Simulation summary

| crystal | symmetry | system | method | remark | result |
|---|---|---|---|---|---|
| clean monoclinic ZrO₂(1̄11) surface | - | I atom (bonded to Zr of the surface; accepting an H bond from O) of reacted HI (split into I (on Zr) and H (on O)), coverage 0.75 × 10¹⁴ cm⁻² | PBEsol ΔSCF on r²SCAN+rVV10 geometries | its lab check passed, but had no case like this; other products may be lower | I 3d5/2 core-level binding energy (CLBE, from the surface's pre-adsorption vacuum level, aligned to one measured peak) 624.11 eV |
| the gas-phase dissociative electron attachment e⁻ + Fe(dmbd)(CO)3 → Fe(dmbd)(CO)2⁻ + CO | - | dmbd: 2,3-dimethylbutadiene | ωB97M-V//ωB97X-D3(BJ) | not checked against measurements; the double hybrid and the other functionals disagree | thermochemical threshold Eth(0 K) 0.17 eV |
| clean wurtzite ZnO(101̄0) surface | - | etch step *ZnF + HF(g) → *ZnF-F + H (on 1 O), where F is shared with Zn (HF splitting its H-F bond; once the site has reacted with 1 HF), computational cell spanning 1.34 nm² in the surface plane | r²SCAN+rVV10 | - | Zn-F distance at the transition state (a bond that the reaction forms) 2.16 Å; scissile F–H bond length in the transition structure 1.13 Å; lower limit on the imaginary-mode frequency νi at the saddle point 243 cm-1 |
| α-cristobalite SiO₂(101) surface with a coverage of 4.9 Cl/nm² | - | etch step (*O)SiCl3 + Cl2(g) → *OCl + SiCl4(g) (Cl2 breaking the last Si-O back bond; once the site has reacted with 2 HCl), computational cell spanning 1.63 nm² in the surface plane | HSE06-D3(BJ)//r²SCAN+rVV10 with a CCSD(T) cluster correction | r2SCAN+rVV10 missed its lab check on barriers; a lower path may exist | barrier height ΔE‡ above the adsorbed pre-reaction complex 3.35 eV; saddle-point energy relative to the separated-reactant asymptote 3.08 eV; reverse activation energy relative to the adsorbed products 1.87 eV; effective activation energy Ea,eff (largest rise from any state to any subsequent state, desorption included) 3.35 eV |
| polar orthorhombic Hf₀.₅Zr₀.₅O₂ (space group 29) with cation-site Sr at 3.12% and compensating O vacancies on 1.56% of the O sublattice | - | ε = +1% (biaxial), (001) film, Zr₁₆Hf₁₅SrO₆₃ SQS supercell, uniform P reversal, oxygen moving across the cation planes via a Pbcm structure | HSE06 on r²SCAN+rVV10 geometries | not checked against measurements | barrier height for polarization switching 181.1 meV per formula unit |
| hydrolytic Si–O bond scission of Si(OH)₃-OH by H₃O⁺ in aqueous acid | - | microsolvated with 1 extra H2O, 1 mol·L⁻¹ etchant, associative (via adduct) | ωB97M-V/C-PCM//B3LYP-D4 | this method missed its lab check; with so few waters the barrier may be far off | maximum Gibbs energy rise from the reactants or any minimum to a later transition state at 25 °C 48.5 kJ/mol; log10 of the Eyring rate constant per bond (s⁻¹) at 25 °C and 1 M etchant 4.3 |
| Mn substituting for Al at the coincidence interface of IrAl(110) with Ta-terminated WC-type TaN(0001) | - | substituting on the most compressed Al site, one solute atom per 1.14 nm², matched at 9:16 surface cells, rotated by 5.9°, TaN strained by -0.4% and -4.2% | r2SCAN | not checked against measurements; an idealized interface, with no sites tried inside the TaN | E_seg relative to a substitutional site in bulk IrAl (negative if bound) 0.33 eV |
| Mo | Im3̄m | platinum atoms randomly occupying molybdenum lattice sites, 12.0 defects per 100 lattice sites, static lattice, directionally averaged | LDA + Kubo-Greenwood on PBEsol geometries | - | residual resistivity ρ0 54.3 μΩ cm; concentration-normalised residual resistivity of the defects 4.5 μΩ cm per % of sites |
| acetic acid adsorbed on GaAs(100)-(2×2), ending in As-S pairs | - | coverage 0.78 per nm², intact | HSE06-D3//r²SCAN+rVV10 | not checked against measurements | Ead (negative values indicate attraction to the surface) -0.76 eV |
| O₃ on C-type (bixbyite) In₂O₃(111) after fluorination to 10.1 F per square nanometre | - | associative (non-dissociative) adsorption at 0.56 nm⁻² | HSE06-D3//r²SCAN+rVV10 | not checked against measurements; one of several forms of this termination | Ead (negative values indicate attraction to the surface) -0.38 eV |
| reaction Rh(hfac)(CO)2* → Rh(hfac)(CO)* + CO* on Rh(111) precovered with 0.6 hfac per nm² | - | 1.57 nm² cell, hfac: hexafluoroacetylacetonate | harmonic transition-state theory on r²SCAN+rVV10//rev-vdW-DF2 | the same calculation in rev-vdW-DF2 missed its lab check on clean surfaces' barriers; the slab's lower magnetic state isn't used; may be too fast, as any rise to the separated fragments isn't counted | log10(k1/s⁻¹), forward step, T = 200 °C 7.9; log10(k1/s⁻¹), forward step, T = 300 °C 8.9; log10(k1/s⁻¹), forward step, T = 400 °C 9.6; base-10 logarithm of the reaction probability per incident gas molecule at 300 °C, if not blocked by the layer 0.0 |
| amorphous InGaZnO4 of low density (5.24 g/cm³) | - | O atom (bonded to 2 In and 1 Zn; to 3 In and 1 Zn without the defect; 3.25 Å from the defect) at interstitial H (charge +1; as a hydroxyl; nearest metals Zn at 2.5 Å, In at 2.7 Å, Zn at 3.0 Å, Zn at 3.1 Å and Ga at 3.4 Å) | r2SCAN | such values missed their lab check; a learned potential made the glass; includes a lasting rearrangement of the glass | ¹⁷O quadrupole coupling constant (C_Q) 4.24 MHz; electric field gradient asymmetry parameter 0.82 |
| Si vacancy near the interface of a HfO₂/SiO₂ bilayer on Si₀.₅Ge₀.₅(001) strained to match Si | - | 7.4 Å into the Si0.5Ge0.5 from interface 1, the upper (001) face of Si0.5Ge0.5 against SiO2, at a site bonded to 4 Si, Fermi level at the VBM of Si0.5Ge0.5, against Si | r2SCAN | one site in one model; the defect moves or rebonds away from this site; its rebonding leaves an atom further out short of a bond; not checked against measurements | E_form(q = -2) 2.78 eV |
| vanadium on Sn's site in free-standing monolayer 1T-SnS2 | - | - | r²SCAN+rVV10 + spin-orbit coupling | such values missed their lab check | ε(+2/+1) − Ev -0.31 eV; Ec − ε(+2/+1) 2.27 eV; (+2/+1) transition level referenced to vacuum -7.42 eV; ε(+1/0) − Ev 0.34 eV; Ec − ε(+1/0) 1.61 eV; (+1/0) transition level referenced to vacuum -6.77 eV |
| a bilayer of WSSe (Se-W-S from the bottom) on WSSe (S-W-Se from the bottom) in AbA BcB stacking | - | under a vertical pressure of 4 GPa, sites lettered from the bottom, anions in capitals | r²SCAN+rVV10 | not checked against measurements | VBM at Γ relative to the vacuum level above -5.706 eV; contribution of layer 1 from the bottom to the valence band maximum 44 %; contribution of layer 2 from the bottom to the valence band maximum 56 %; conduction band minimum at K relative to the top vacuum level -4.298 eV; contribution of layer 1 from the bottom to the conduction band minimum 100 %; contribution of layer 2 from the bottom to the conduction band minimum 0.00 % |
| cristobalite-like GeSe2 | I-42d | Ca on Ge's site | HSE06 | the host's gap may be too narrow | ε(0/-2) − Ev 1.26 eV; Ec − ε(0/-2) 1.18 eV |
| wurtzite GaN with Mg on 16.7% of the cation sites and Hf on 16.7% of the cation sites | - | (0001) film at 0% biaxial strain, one quasi-random Ga32Mg8Hf8N48 cell | r²SCAN+rVV10 | - | average volume per cation 24.24 Å^3; c/a lattice parameter ratio 1.589; mean wurtzite internal parameter u 0.3832; mean biaxial stress (tension positive) 0.0 GPa |
| amorphous Al3O3N | - | reaction Al-N + H2 → Al-H + H-N of one molecule with one Al-N bond, at one 1.89 Å bond picked as typical, with the attacked Al bonded to 1 O and 3 N, and the leaving N to 4 Al at angles of 82°, 88° and 114° to the bond | r²SCAN+rVV10 | a learned potential made the glass; other bonds change too; the attacked bond doesn't fully break | ZPE-corrected minus uncorrected reaction energy (both measured from the free gas and the empty glass) 0.26 eV |
| Zn interstitial at the a-SiO₂/a-InGaZnO₄ interface, structural model 2 | - | 3.9 Å into the amorphous SiO2 from interface 2, bonded to 3 O at charge +2, unbonded at charge 0, Fermi level at the VBM of amorphous InGaZnO4, against hcp Zn | r2SCAN | one site in one model; not checked against measurements | E_form(q = +1) -1.00 eV |
| reaction Al(C2H5)3* + ZrCpCl3* → Al(C2H5)3Cl* + ZrCpCl2* on Al-terminated D023-ZrAl3(110) | - | - | rev-vdW-DF2 | this method missed its lab check | transition-state energy relative to the separately adsorbed reactants 0.78 eV |
| Si | - | (Pt_Si–In_Si) defect complex, charge 0, spin 1/2, about Cs symmetry, nucleus: Si with 4 Si at 2.34 to 2.36 Å, 6.13 Å from the atom with the most spin, mean of 2 alike | DD-PBE0 on HSE06 geometries | - | Voronoi spin population of the atom 0.036 electrons |
| amorphous HfO₂ bearing 6.7 OH groups per square nanometer | - | surface Hf atom (bonded to 7 O; 2.6 Å below the adsorbate-free surface's top heavy atom) beside intact adsorbed Ta(NMe2)5, coverage 0.84 × 10¹⁴ cm⁻² | r²SCAN+rVV10 | one small patch, and a learned potential made the glass; a bond of the surface opens | d_min(Hf–O) 1.98 Å; longest Hf-O bond distance 2.53 Å |
| amorphous In₃GaZn₂O₈ with an amorphous Al₂O₃ overlayer | - | Zn atom (bonded to 4 O at 1.91 to 2.00 Å; 2.4 Å from the defect's centre; 6.6 Å into the amorphous In3GaZn2O8 from the interface) at interstitial H (charge +1; 6.8 Å into the amorphous In3GaZn2O8 from the interface) in a stack | HSE06 | one small model of the interface | IAO atomic charge of zinc in the electronic ground state 1.52 e |
| MgZn7Se8 | F-43m | Pb on Zn's site, an ordered alloy, on the 4b site with 4 Se neighbours at a mean 2.47 Å | r²SCAN with HSE06 band edges | spin-orbit coupling matters here, and is left out; the host's gap may be too narrow | ε(+2/+1) − Ev 0.35 eV; Ec − ε(+2/+1) 2.14 eV; ε(+1/0) − Ev 0.98 eV; Ec − ε(+1/0) 1.51 eV |
| amorphous indium gallium zinc oxide with an atomic ratio of In:Ga:Zn = 2:1:3 | - | O atom (bonded to 2 In and 2 Zn; 3.79 Å from the defect) at an O vacancy holding one H (charge +1; as H on metal; the missing O was bonded to 3 In and 1 Zn; nearest metals In at 2.0 Å, Zn at 2.3 Å, In at 2.4 Å, In at 2.5 Å and Zn at 2.8 Å) | r2SCAN | not checked against measurements; a learned potential made the glass; without the cell's charged background, about 0.2 eV higher per unit of positive charge; with the core hole its sign may differ | ΔEB(O 1s, initial state) with respect to the pristine-film O average -0.25 eV; initial-state contribution to the O 1s binding energy shift, referenced to the same atom with no defect present 0.07 eV |
| organosilicate glass (SiCOH) with one methyl group to three Si (modelled as Si30C10O55H30) | - | reaction Si-CH3 + H2S → Si-SH + CH4 of one molecule with one Si-CH3 bond, at one 1.84 Å bond picked for a low transition state, with the attacked Si bonded to 3 O and 1 C, and the leaving C to 3 H and 1 Si at angles of 109°, 111° and 112° to the bond, before the molecule comes | r²SCAN+rVV10 | the glass is a bond-switching model | q_Bader(attacked Si) 3.16 e; partial charge (Bader) on the leaving C -0.76 e |
| 4H-SiC | P63mc | S on C's site next to a vacancy of Si, 4H polytype, charge 0, spin 1, on the hexagonal site of C and the hexagonal site of Si, about Cs symmetry, nucleus: S with 3 Si at 2.16 to 2.17 Å, part of the defect, 3.04 Å from the atom with the most spin | r²SCAN on HSE06 geometries | the isotropic part lacks core polarization | ³³S Fermi contact hyperfine coupling -5.27 MHz; dipolar part T of the ³³S hyperfine tensor (A∥ = A_iso + 2T) 0.23 MHz |
| a single Zn adatom on Al(110) | - | - | r²SCAN+rVV10 | this method missed its lab check on barriers | lowest hopping diffusion barrier 0.403 eV; adatom migration barrier for hopping in the second most favourable direction 0.759 eV; energy barrier for the exchange mechanism with a surface atom 0.461 eV |
| the aqueous conversion of [Y(C2O4)2(H2O)4]⁻ (dodecahedral, singlet, ligand bound by 4 carboxyl O) to [Y(C2O4)2(H2O)3]⁻ (pentagonal bipyramidal, singlet, ligand bound by 4 carboxyl O) | - | balanced by liquid water; ligand, in any protonation state: oxalate | r²SCAN-D4/SMD//B3LYP-D4 with no outer waters | not checked against measurements | standard Gibbs energy change at 25 °C 8.9 kJ/mol |
| reaction Ru(dmbd)(CO)3* → Ru(dmbd)(CO)2* + CO* on Ru(10-15) precovered with 5.9 CO per nm² | - | 1.69 nm² cell, dmbd: 2,3-dimethylbutadiene | optB88-vdW//rev-vdW-DF2 | the same calculation in rev-vdW-DF2 missed its lab check on clean surfaces' barriers; any barrier to entering the layer is left out; no saddle, and the path may rise further | maximum energy along the proposed reaction path, relative to the gas-phase reactant -4.01 eV |
| Al(CH₃)₂ on the Al-precovered (9.9 atoms nm⁻²), Al/Rh-terminated RhAl(110) surface | - | 1.01 nm² of surface per periodic cell | r²SCAN+rVV10//rev-vdW-DF2 | the same calculation in rev-vdW-DF2 missed its lab check on clean surfaces | formation energy relative to Al(s), CH₄(g) and H₂(g) 0.15 eV; change in E_ads with respect to the pristine surface (positive = less strongly bound) 0.38 eV |
| aqueous [As(C2H4NO2)2(OH)] | - | seesaw, singlet, ligand bound by 2 amine N and 1 carboxyl O; ligand, in any protonation state: glycinate | B3LYP-D4/C-PCM with no outer waters | - | largest harmonic wavenumber 3554 cm-1 |